With r2SCAN+rVV10 with HSE06 band edges, we obtain for In(101) on top of BP(110) an n-SBH of 1.45 eV. Calculations on rhombohedral RbSmSe2(10-14)/rhombohedral RbTmS2(10-11) with r2SCAN+rVV10 yield an ideal work of separation of 0.32 J/m^2, a d_min (film–substrate) of 3.02 Å and a potential step due to the interface dipole of 0.74 eV. Calculations on a TaNi2/6H-SiC(0001) Schottky contact with r2SCAN with HSE06 band edges (remark: this method failed its lab check) yield an n-SBH of 1.31 eV and a p-SBH of 1.60 eV. With r2SCAN+rVV10 with HSE06 band edges, we obtain for the tetragonal Nd2O2Te(102)/trigonal Sm2O2S(01-11) interface (remark: 4f levels left out) a valence band offset ΔEv (positive if lower in the substrate) of 1.83 eV and a conduction band offset ΔEc (positive if lower in the substrate) of 0.07 eV. With r2SCAN with hybrid band edges, we obtain for amorphous Sr0.7Ti0.3O1.3/Si (remark: a learned potential made the glass; this method failed its lab check) a conduction-band offset ΔEc (barrier for electrons) of 1.476 eV and a valence-band offset ΔEv (barrier for holes) of 2.86 eV. Calculations on amorphous Si0.9La0.1O1.67N0.19/4H-SiC with r2SCAN with hybrid band edges (remark: a learned potential made the glass; this method failed a lab check: barrier for electrons) yield a conduction-band offset ΔEc (barrier for electrons) of 2.353 eV. Calculations on Fd-3m LuIr2(111) on Pnnm RuAs2(010) with r2SCAN+rVV10 (remark: this method failed a lab check: work of separation) yield an ideal work of separation of 3.10 J/m^2. Calculations on monoclinic Nb2Se(001) on a rhombohedral NaLuS2(10-14) substrate with r2SCAN+rVV10 with HSE06 band edges (remark: this method failed a lab check: a barrier's change between two metals on one substrate) yield an n-SBH of 1.11 eV and a p-SBH of 2.14 eV. With r2SCAN+rVV10, we obtain for triclinic HfZrO4(001)/cubic Ni(110) (remark: this method missed its lab check) a bulk static εzz of the film material (z along the film normal) of 15.5 and an ion-clamped dielectric constant of the film's bulk crystal perpendicular to the film plane of 4.53. With r2SCAN with HSE06 band edges, we obtain for a VRh/Si(110) Schottky contact (remark: this method failed its lab check) an n-SBH of 0.59 eV and a p-SBH of 0.53 eV. With r2SCAN+rVV10, we obtain for tetragonal Sn(110)/monoclinic TiO(20-1) an ideal work of separation of 1.81 J/m^2, a d_min (film–substrate) of 2.83 Å and a Φ(film) − Φ(substrate) of 1.76 eV. With r2SCAN+rVV10, we obtain for orthorhombic ScSi(111)/hexagonal AuSn(10-11) an ideal work of separation of 1.88 J/m^2, a d_min (film–substrate) of 2.36 Å and a Φ(film) − Φ(substrate) of -0.54 eV.